Computed values

LAK on r²SCAN geometries predicts that an H atom (of a hydroxyl; nearest O at 0.976 and 2.28 Å; its O has Ga at 1.96 Å (which has 4 O), Ga at 2.20 Å (5 O), In at 2.37 Å (5 O)) at interstitial H (charge -1; as a hydroxyl; nearest metals Ga at 2.5 Å, Ga at 2.6 Å, In at 2.8 Å, Ga at 3.1 Å and Ga at 3.1 Å) in amorphous In-Ga-Zn oxide (In:Ga:Zn = 2:1:1) (remark: such values missed their lab check, which had only other elements; a learned potential made the glass; it may ionize in a larger cell; metals trap two of the electrons, and in HSE06 such forms are almost never as stable as charge +1; includes a lasting rearrangement of the glass) has a NQCC C_Q for ²H of 0.270 MHz and a quadrupolar asymmetry parameter η_Q of 0.01.
HSE06 on r²SCAN geometries gives an H atom (neighbours Zn at 1.60 Å (which has 3 O), Zn at 1.73 Å (4 O); nearest O at 2.62 and 2.72 Å) at interstitial H (charge -1; as H on metal; nearest metals Zn at 1.6 Å, Zn at 1.7 Å, Zn at 2.9 Å, Ga at 3.2 Å and In at 3.5 Å) in amorphous mixed oxide of indium, gallium and zinc in the atomic proportions 1:1:4 (remark: such values missed their lab check, which had only other elements; a learned potential made the glass; usually not the lowest form at this charge; includes a lasting rearrangement of the glass) a NQCC C_Q for ²H of 0.062 MHz and a quadrupolar asymmetry parameter η_Q of 0.56.
LAK on r²SCAN geometries gives an H atom (neighbours Ga at 1.63 Å (which has 3 O), Zn at 1.88 Å (3 O); nearest O at 2.71 and 2.74 Å) at an O vacancy holding two H (charge 0; as two H on metals; the missing O was bonded to 2 Ga and 1 Zn; nearest metals Zn at 1.8 Å, Ga at 2.0 Å, Ga at 2.2 Å, In at 3.6 Å and Zn at 3.7 Å) in amorphous InGaZnO4 (cooled at 270 K/ps) (remark: such values missed their lab check, which had only other elements; a learned potential made the glass; includes a lasting rearrangement of the glass) a NQCC C_Q for ²H of 0.071 MHz and a quadrupolar asymmetry parameter η_Q of 0.32.
HSE06 on r²SCAN geometries gives an H atom (of a hydroxyl; nearest O at 1.044 and 1.41 Å; its O has Ga at 1.84 Å (which has 4 O), Ga at 1.89 Å (5 O)) at interstitial H (charge +1; as a hydroxyl; nearest metals Ga at 2.3 Å, Ga at 2.4 Å, Zn at 2.4 Å, Ga at 2.7 Å and Ga at 2.8 Å) in gallium zinc oxide (amorphous, 5 Ga per 1 Zn) (remark: such values missed their lab check, which had only other elements; a learned potential made the glass) a NQCC C_Q for ²H of 0.110 MHz and a quadrupolar asymmetry parameter η_Q of 0.11.